Computed values

Q: What does DFT (LDA) give for Sc2HfTl [P4/mmm] (remark: doubtful: it includes the strain energy of another functional's geometry)?
A: The ΔE_f is -0.17 eV atom⁻¹.

Task: estimate the DFT (PBEsol) result for CsCl-type RhIn [Pm-3m].
Answer: ΔE_f -0.42 eV atom⁻¹

Q: What does MACE-MPA-0 (machine-learned potential) give for Co4 Ir2 Mo1 W1 [Cm] ((2+2) SL)?
A: The ΔE_f is -0.14 eV atom⁻¹.

Q: What does DFT (PBEsol) give for Au1 Cs1 Hg1 Se2 [Cmme]?
A: The ΔE_f is -0.52 eV atom⁻¹.